{"compound": "Ca5Mg4Y", "space_group": "#123", "system": "(101) slab, 11.4 Å film", "method": "HSE06 hybrid DFT", "work function [eV]": 3.04}
{"compound": "In2BiSbTe4", "space_group": "#10", "system": "Se-for-Te substitution (Se_Te) (next to 2 Bi, 3 In and 1 Sb), 1 in 16", "method": "SevenNet-l3i5+D3(BJ) (machine-learned potential)", "substitution energy [eV]": -0.22}
{"compound": "Fe2Pd4SeS3", "space_group": "#8", "method": "DFT (PBEsol)", "mean distance from Se to its 7 nearest neighbours [Å]": 2.543, "mean distance from S to its 7 nearest neighbours [Å]": 2.476}
{"compound": "half-Heusler TiPtGe", "space_group": "F-43m", "method": "mBJ", "calculated widest gap near the Fermi level [eV]": 1.082, "calculated gap between filled and empty levels [eV]": 1.082}
{"compound": "Ba2HfNbO6", "space_group": "#225", "method": "PBEsol+DMFT", "calculated band gap [eV]": 0.00}
{"compound": "Mn2TiS4", "space_group": "#12", "system": "(010) slab, 4.9 Å film", "method": "DFT (PBEsol)", "mean distance to the nearest neighbour [Å]": 2.248, "distance between the film's outermost nuclei [Å]": 4.273, "shortest distance between two atoms [Å]": 2.183}
{"compound": "Ta2RhAl3", "space_group": "P63/mmc", "system": "Sc substituting for Ta, 1 in 12", "method": "r2SCAN meta-GGA", "density of states within about 0.4 eV of the Fermi level [states/eV per atom]": 0.576}
{"compound": "Ba2Pd6SnP", "space_group": "#166", "method": "r2SCAN meta-GGA", "lattice constant a [Å]": 6.554, "lattice constant c [Å]": 17.90}